DFT results

| Crystal | Space group | System | Theory | Remark | Result |
|---|---|---|---|---|---|
| orthorhombic Ti₃AlGeSi₄ | Cmc2₁ | (133) surface plane, slab: large | DFT-r2SCAN | - | adsorption energy of OH by r2SCAN -1.70 eV |
| ReTe3 | Im-3 | (100) surface, slab: large | DFT-r2SCAN | - | adsorption energy of OH by r2SCAN -0.10 eV |
| orthorhombic lithium bismuthate | Pccn | (001) surface plane | DFT-r2SCAN | - | adsorption energy of OH by r2SCAN 1.22 eV |
| monoclinic Li₇Hf₁₄N₁₈ | C2/m | (001) surface plane | DFT-r2SCAN | - | adsorption energy of OH by r2SCAN -2.12 eV; adsorption energy of H2O by r2SCAN -0.64 eV; adsorption energy of OH less that of H2O by r2SCAN -1.47 eV |
| Cs2Pd9Pt4Rh2Te30 | P-31m | (0001) surface | DFT-r2SCAN | - | adsorption energy of OH by r2SCAN 0.48 eV; adsorption energy of OOH by r2SCAN 3.51 eV; adsorption energy of OH less that of OOH by r2SCAN -3.03 eV |
| orthorhombic CuNi₂Se₆ | Pbca | (001) surface plane, slab: large | DFT-r2SCAN | - | adsorption energy of OH by r2SCAN 0.85 eV; adsorption energy of COOH by r2SCAN -0.28 eV; adsorption energy of OH less that of COOH by r2SCAN 1.13 eV |
| monoclinic Ti₆O₇N₃ | Cm | (110) surface plane, slab: large | DFT-r2SCAN | - | adsorption energy of OH by r2SCAN -1.13 eV |
| tetragonal Ag₄Zn₃ | I4/mmm | (107) surface plane | DFT-r2SCAN | - | adsorption energy of OH by r2SCAN -0.39 eV; adsorption energy of OOH by r2SCAN 3.21 eV; adsorption energy of OH less that of OOH by r2SCAN -3.6 eV |
| Ge4Ir4O5 | P-1 | (001) surface, slab: large | DFT-r2SCAN | - | adsorption energy of OH by r2SCAN -0.70 eV |
| Cs2Pd3RhTe6 | R-3m | (0001) surface, slab: large | DFT-r2SCAN | - | adsorption energy of OH by r2SCAN 0.54 eV; adsorption energy of OOH by r2SCAN 3.88 eV; adsorption energy of OH less that of OOH by r2SCAN -3.33 eV |
| tetragonal HfPt₆Ag | P4/mmm | - | DFT-r2SCAN | −1.09 eV on another face | adsorption energy of OH by r2SCAN -0.12 eV |
| tetragonal NaIr₂Si₂ | I4/mmm | (001) surface plane, slab: large | DFT-r2SCAN | - | adsorption energy of OH by r2SCAN -1.35 eV; adsorption energy of H2O by r2SCAN -0.60 eV; adsorption energy of OH less that of H2O by r2SCAN -0.75 eV |